First-principles data

Within r2SCAN, Pt3Cd2Ga [R-3m] is found to have a bulk modulus of 161 GPa.
O1 Zn3 Zr3 [Fd-3m] was studied in r²SCAN+rVV10, where its net magnetic moment equals 0.0 μB per atom.
Within r²SCAN+rVV10, the (10-10) hexagonal Rb3Bi surface [P6_3/mmc] (remark: may be polar) is found to have a surface energy of 0.4 J/m².
the (111) orthorhombic platinum monosilicide surface was studied in r2SCAN, where its work function equals 5.2 eV. When PtSi (Pnma) is measured, the work function is 5.4 eV (approximate mid-value of reported values).
Within r2SCAN, CaNi [R-3m] (remark: the magnetic order is undecided) is found to have a largest atomic moment of 0.17 μB, a magnetisation of 0.03 T, a size of the spin polarisation at Fermi level of 29 % and a lead of parallel spins over the best other order of 0.0 meV per magnetic atom.
Ba1 Ga2 O3 S1 [Imm2] was studied in r2SCAN, where its electronic permittivity by r2SCAN equals 3.76.
anhydrous magnesium sulfate [Pnma] was studied in HSE06, where its calculated band gap equals 7.8 eV.
Mg3 N4 W1 [Pmn2_1] was studied in r²SCANh, where its net magnetic moment equals 0.0 μB per atom.
Within r2SCAN, the (201) surface of Sc4GeTe3 [Cmmm] is found to have an adsorption energy of whole H2 in r2SCAN of -0.21 eV.
A dilute Y solute in Sc2C [P-3m1] was studied in r2SCAN, where its heat of solution of Y on Sc's site equals 0.17 eV, its heat of solution of Y on Sc's site at saturation equals 0.22 eV, its change of volume by one atom of Y on Sc's site equals 5.8 Å³ and its binding energy of Y on Sc's site with a vacancy equals 0.11 eV.
Within r2SCAN, the (-211) Zn2 Zr13 surface [P-1] is found to have a surface energy of 1.7 J/m².
The (111) surface of Cu8As [I4/mmm] was studied in r2SCAN, where its surface energy equals 1.3 J/m².
Al1 B4 Sc1 [Cmmm] was studied in r²SCAN+rVV10, where its formation energy equals -0.5 eV per atom.
the (112) Pt3 Rh1 surface [I4/mmm] was studied in r2SCAN, where its work function equals 5.5 eV.
The (110) surface of C15 CaAl2 [Fd-3m] was studied in r2SCAN, where its surface energy equals 1.1 J/m².
The Va_In^{0} defect in In6 Pd1 Sr1 [P4/mmm] was studied in r2SCAN, where its change of the net moment by a vacancy equals 0.00 μB.